{"compound": "cubic BN (F-43m) with Ge on 1.56% of the B sites (1.3×10²¹ cm⁻³)", "system": "periodic array of neutral dopants, at the undoped r2SCAN lattice, no spin-orbit coupling", "method": "LAK on r2SCAN geometries", "remark": "not checked against measurements", "v_doped/v_undoped (band velocity at the Fermi surface, supercell folding corrected)": 0.99, "spectral weight of the unfolded band at the Fermi surface [%]": 97, "Ge-derived fraction of the band at the Fermi level EF [%]": 6.6, "host band weight on the substitution site before doping (at the Fermi surface) [%]": 1.0}
{"compound": "C-doped AlAs (F-43m, 6.25% of As sites substituted, 1.4×10²¹ cm⁻³)", "system": "neutral dopants in a periodic supercell, undoped r2SCAN lattice parameters, without SOC", "method": "LAK on r2SCAN geometries", "remark": "not checked against measurements", "v_doped/v_undoped (band velocity at the Fermi surface, supercell folding corrected)": 0.99, "spectral weight of the unfolded band at the Fermi surface [%]": 89, "C-derived fraction of the band at the Fermi level EF [%]": 1.7, "host band weight on the substitution site before doping (at the Fermi surface) [%]": 5.1}
{"compound": "Ge-doped MgZnO2 (Pmc2₁), 12.5% Ge_Mg, 2.6×10²¹ cm⁻³", "system": "chemically ordered alloy, periodic neutral impurities, r2SCAN lattice of the undoped host, spin-orbit coupling neglected", "method": "LAK on r2SCAN geometries", "remark": "not checked against measurements; the host is distorted throughout the cell", "doped-to-undoped conduction band velocity ratio at the filling level for one electron per dopant, corrected for supercell band folding": 0.78, "spectral weight of the unfolded conduction band at the hypothetical EF for n = N_dopant [%]": 78, "germanium admixture in the conduction band at the level reached if each dopant gave one electron [%]": 7.7, "contribution of the replaced host atom to the conduction band before doping, at the Fermi level for one electron per dopant [%]": 1.1}
{"compound": "hexagonal 2H-MoSe2 (P63/mmc) with Se sites 2.08% occupied by C (6.7×10²⁰ dopants/cm³)", "system": "ordered uncharged dopants in a bulk layered crystal, r2SCAN+rVV10-optimized lattice of the undoped material, spin-orbit effects ignored", "method": "r2SCAN on r2SCAN+rVV10 geometries", "remark": "not checked against measurements", "band velocity relative to the undoped band's, corrected for the dopant array's band folding, valence band, at the level one hole per dopant would reach": 0.73, "retained unfolding weight (valence band, at the level for 1 hole per dopant) [%]": 86, "carbon share of the valence band at the level one hole per dopant would reach [%]": 1.0, "undoped valence-band weight on the to-be-substituted atom at EF for a hole density equal to the dopant density [%]": 0.5}
{"compound": "2H-MoS2 (P63/mmc) with Te on 6.25% of the S sites (2.3×10²¹ cm⁻³)", "system": "bulk layered crystal, periodic array of neutral dopants, at the undoped r2SCAN+rVV10 lattice, no spin-orbit coupling", "method": "TASK on r2SCAN+rVV10 geometries", "remark": "not checked against measurements", "doped-to-undoped conduction band velocity ratio at the filling level for one electron per dopant, corrected for supercell band folding": 1.14, "spectral weight of the unfolded conduction band at the hypothetical EF for n = N_dopant [%]": 87, "tellurium admixture in the conduction band at the level reached if each dopant gave one electron [%]": 3.2, "contribution of the replaced host atom to the conduction band before doping, at the Fermi level for one electron per dopant [%]": 1.8}
{"compound": "Si3Ge (P-4m2) with a substitutional Pb concentration of 7.5×10²⁰/cm³ (6.25% of Ge lattice sites)", "system": "chemically ordered alloy, periodic neutral impurities, r2SCAN lattice of the undoped host, spin-orbit coupling neglected", "method": "LAK on r2SCAN geometries", "remark": "not checked against measurements", "doped-to-undoped conduction band velocity ratio at the filling level for one electron per dopant, corrected for supercell band folding": 1, "spectral weight of the unfolded conduction band at the hypothetical EF for n = N_dopant [%]": 98, "lead admixture in the conduction band at the level reached if each dopant gave one electron [%]": 2.2, "contribution of the replaced host atom to the conduction band before doping, at the Fermi level for one electron per dopant [%]": 1.6}
{"compound": "InAlP2 (P-4m2) with a substitutional Cd concentration of 3.4×10²⁰/cm³ (3.12% of In lattice sites)", "system": "chemically ordered alloy, periodic neutral impurities, r2SCAN lattice of the undoped host, spin-orbit coupling neglected", "method": "TASK on r2SCAN geometries", "remark": "not checked against measurements; the mass is rough, as the band is strongly mixed", "v_doped/v_undoped (band velocity at the Fermi surface, supercell folding corrected)": 0.94}